DFT results

One H2 molecule in a-MgSiO3 (single-cell bottleneck in a ring containing 4 magnesium, 1 silicon and 5 oxygen atoms, center-to-nearest-atom distance 1.81 Å in the pristine glass, closest approach 1.87 Å between H and O) was studied in r2SCAN+rVV10 (remark: a learned potential made the glass; bonds of the glass change; counted from a lower form of the glass), where its length of the jump through the saddle point equals 3.6 Å, its max. net displacement of a matrix atom in the diffusion jump equals 0.9 Å, its saddle-point energy of that single hop relative to its higher-energy endpoint (lower-precision settings) equals 0.07 eV and its saddle-point energy of that single hop relative to its lower-energy endpoint (lower-precision settings) equals 1.22 eV.
One CO molecule in methylated silica glass (SiCOH) with three Si atoms for every two methyl groups (simulation cell Si27C18O45H54) (bottleneck of one cell, d(center–nearest atom) = 1.86 Å in the unperturbed host, guest–host d_min = 2.44 Å for C···H) was studied in r2SCAN+rVV10 (remark: the glass is a bond-switching model), where its length of the jump through the saddle point equals 5.7 Å, its max. net displacement of a matrix atom in the diffusion jump equals 1.9 Å, its saddle-point energy of that single hop relative to its higher-energy endpoint (lower-precision settings) equals 0.20 eV and its saddle-point energy of that single hop relative to its lower-energy endpoint (lower-precision settings) equals 0.36 eV.
One CO2 molecule in phosphosilicate glass (PSG) with P:Si = 1:8 (Si32P4O74 model) (single-cell bottleneck in a ring containing 8 silicon, 2 phosphorus and 10 oxygen atoms, center-to-nearest-atom distance 2.21 Å in the pristine glass, closest approach 2.60 Å between C and O) was studied in r2SCAN+rVV10 (remark: the glass is a bond-switching model), where its length of the jump through the saddle point equals 5.4 Å, its max. net displacement of a matrix atom in the diffusion jump equals 1.2 Å, its saddle-point energy of that single hop relative to its higher-energy endpoint (lower-precision settings) equals 0.10 eV and its saddle-point energy of that single hop relative to its lower-energy endpoint (lower-precision settings) equals 0.88 eV.
One He atom in hydrogenated amorphous silicon carbide (SiC:H) with 42% H (modelled as Si40C44H60) (at one cell's bottleneck, centred 1.22 Å from the nearest atom of the undisturbed glass, closest contact He to H 2.04 Å) was studied in r2SCAN+rVV10 (remark: the glass is a bond-switching model), where its length of the jump through the saddle point equals 7.3 Å, its max. net displacement of a matrix atom in the diffusion jump equals 0.2 Å, its saddle-point energy of that single hop relative to its higher-energy endpoint (lower-precision settings) equals 0.29 eV and its saddle-point energy of that single hop relative to its lower-energy endpoint (lower-precision settings) equals 0.31 eV.
One H2 molecule in fluorosilicate glass (SiOF) with 7% F (modelled as Si36F8O68) (at one cell's bottleneck, in a ring of 12 Si and 12 O atoms, centred 2.5 Å from the nearest atom of the undisturbed glass, closest contact H to O 2.39 Å) was studied in r2SCAN+rVV10 (remark: the glass is a bond-switching model), where its length of the jump through the saddle point equals 4.7 Å, its max. net displacement of a matrix atom in the diffusion jump equals 0.1 Å, its saddle-point energy of that single hop relative to its higher-energy endpoint (lower-precision settings) equals 0.08 eV and its saddle-point energy of that single hop relative to its lower-energy endpoint (lower-precision settings) equals 0.15 eV.
One CO2 molecule in borophosphosilicate glass (BPSG) with 3 B and 2 P atoms per 14 Si atoms (Si28B6P4O75 cell) (at the bottleneck of one simulation cell, in a ring of 4 Si, 1 B, 2 P and 7 O atoms, centered 1.7 Å from the nearest atom of the unperturbed glass, shortest contact C–O 2.40 Å) was studied in r2SCAN+rVV10 (remark: the glass is a bond-switching model), where its length of the jump through the saddle point equals 4.2 Å, its max. net displacement of a matrix atom in the diffusion jump equals 0.9 Å, its saddle-point energy of that single hop relative to its higher-energy endpoint (lower-precision settings) equals 0.31 eV and its saddle-point energy of that single hop relative to its lower-energy endpoint (lower-precision settings) equals 1.38 eV.
Within r2SCAN+rVV10, one H2O molecule in amorphous SiOCN with 11% H (modelled as Si40O40N18C10H14) (at one cell's bottleneck, in a ring of 9 Si, 2 C, 2 N and 5 O atoms, centred 2.24 Å from the nearest atom of the undisturbed glass, closest contact O to H 2.26 Å) (remark: the glass is a bond-switching model; for the intact gas, which may also react with the glass) is found to have a length of the jump through the saddle point of 4.8 Å, a max. net displacement of a matrix atom in the diffusion jump of 1.9 Å, a saddle-point energy of that single hop relative to its higher-energy endpoint (lower-precision settings) of 0.22 eV and a saddle-point energy of that single hop relative to its lower-energy endpoint (lower-precision settings) of 0.64 eV.
Within r2SCAN+rVV10, one Ar atom in a-HfO2 (bottleneck geometry for a single cell: centre to nearest atom of the empty glass 2.03 Å, ring composition 4 Hf and 4 O, shortest guest–glass separation Ar···O 2.41 Å) (remark: a learned potential made the glass; bonds of the glass change; a lower path may be missing) is found to have a length of the jump through the saddle point of 2.8 Å, a max. net displacement of a matrix atom in the diffusion jump of 0.5 Å, a saddle-point energy of that single hop relative to its higher-energy endpoint (lower-precision settings) of 0.45 eV and a saddle-point energy of that single hop relative to its lower-energy endpoint (lower-precision settings) of 1.30 eV.
Within r2SCAN+rVV10, one Ar atom in a-SiO2 (bottleneck geometry for a single cell: centre to nearest atom of the empty glass 2.2 Å, ring composition 7 Si and 7 O, shortest guest–glass separation Ar···O 2.57 Å) (remark: a learned potential made the glass) is found to have a length of the jump through the saddle point of 4.2 Å, a max. net displacement of a matrix atom in the diffusion jump of 0.2 Å, a saddle-point energy of that single hop relative to its higher-energy endpoint (lower-precision settings) of 0.96 eV and a saddle-point energy of that single hop relative to its lower-energy endpoint (lower-precision settings) of 1.36 eV.
Within r2SCAN+rVV10, one CH4 molecule in amorphous SiO2 containing one OH for every six silicon atoms (simulated as Si36O75H6) (single-cell bottleneck, ring: 10 Si + 10 O, centre to nearest atom of unperturbed glass: 0.72 Å, shortest contact: H–H 1.77 Å) (remark: the glass is a bond-switching model) is found to have a length of the jump through the saddle point of 7.1 Å, a max. net displacement of a matrix atom in the diffusion jump of 0.3 Å, a saddle-point energy of that single hop relative to its higher-energy endpoint (lower-precision settings) of 1.95 eV and a saddle-point energy of that single hop relative to its lower-energy endpoint (lower-precision settings) of 2.19 eV.
Within r2SCAN+rVV10, one Kr atom in amorphous silicon oxycarbide with 9% C and no H (modelled as Si42C10O64) (at one cell's bottleneck, in a ring of 7 Si and 7 O atoms, centred 2.28 Å from the nearest atom of the undisturbed glass, closest contact Kr to O 2.65 Å) (remark: the glass is a bond-switching model) is found to have a length of the jump through the saddle point of 8.4 Å, a max. net displacement of a matrix atom in the diffusion jump of 0.3 Å, a saddle-point energy of that single hop relative to its higher-energy endpoint (lower-precision settings) of 1.42 eV and a saddle-point energy of that single hop relative to its lower-energy endpoint (lower-precision settings) of 1.91 eV.
Within r2SCAN+rVV10, one NH3 molecule in organosilicate glass (SiCOH) with 25% of its bridges as Si-CH2-Si (Si32C16O48H32 model) (bottleneck of a single cell, ring of 8 Si + 3 C + 5 O, center 2.3 Å from nearest unperturbed host atom, min. contact H–H 1.88 Å) (remark: the glass is a bond-switching model) is found to have a length of the jump through the saddle point of 3.8 Å, a max. net displacement of a matrix atom in the diffusion jump of 0.9 Å, a saddle-point energy of that single hop relative to its higher-energy endpoint (lower-precision settings) of 0.09 eV and a saddle-point energy of that single hop relative to its lower-energy endpoint (lower-precision settings) of 0.47 eV.
Within r2SCAN+rVV10, one CH4 molecule in hydrogenated a-Si containing 10 atomic percent hydrogen (represented by H12Si108) (one cell's permeation bottleneck, inside a ring of 16 Si, center 1.46 Å from the nearest original glass atom position, tightest contact 1.82 Å from H to H) (remark: a learned potential made the glass) is found to have a length of the jump through the saddle point of 5.7 Å, a max. net displacement of a matrix atom in the diffusion jump of 0.4 Å, a saddle-point energy of that single hop relative to its higher-energy endpoint (lower-precision settings) of 1.66 eV and a saddle-point energy of that single hop relative to its lower-energy endpoint (lower-precision settings) of 1.93 eV.
One HF molecule in hydrogenated amorphous SiCN with 39 atomic percent hydrogen (simulated as Si36N22C28H54) (bottleneck of one cell, d(center–nearest atom) = 1.91 Å in the unperturbed host, guest–host d_min = 1.88 Å for H···H) was studied in r2SCAN+rVV10 (remark: the glass is a bond-switching model; for the intact gas, which may also react with the glass), where its length of the jump through the saddle point equals 1.8 Å, its max. net displacement of a matrix atom in the diffusion jump equals 0.4 Å, its saddle-point energy of that single hop relative to its higher-energy endpoint (lower-precision settings) equals 0.10 eV and its saddle-point energy of that single hop relative to its lower-energy endpoint (lower-precision settings) equals 0.44 eV.
One NO molecule in a-Si4O5N2 (diffusion bottleneck of a single cell, ring with 7 Si, 3 N and 4 O, center 2.13 Å from the nearest atom of the guest-free host, shortest contact d(N–O) = 2.39 Å) was studied in r2SCAN+rVV10 (remark: a learned potential made the glass; the search can miss sites where the gas takes an electron or reacts), where its length of the jump through the saddle point equals 3.1 Å, its max. net displacement of a matrix atom in the diffusion jump equals 0.6 Å, its saddle-point energy of that single hop relative to its higher-energy endpoint (lower-precision settings) equals 0.13 eV and its saddle-point energy of that single hop relative to its lower-energy endpoint (lower-precision settings) equals 1.40 eV.
Within r2SCAN+rVV10, one Xe atom in hydrogenated amorphous carbon (a-C:H) with 36% H (modelled as C96H54) (at one cell's bottleneck, centred 1.63 Å from the nearest atom of the undisturbed glass, closest contact Xe to H 2.22 Å) (remark: the glass is a bond-switching model) is found to have a length of the jump through the saddle point of 5.6 Å, a max. net displacement of a matrix atom in the diffusion jump of 0.7 Å, a saddle-point energy of that single hop relative to its higher-energy endpoint (lower-precision settings) of 2.48 eV and a saddle-point energy of that single hop relative to its lower-energy endpoint (lower-precision settings) of 4.16 eV.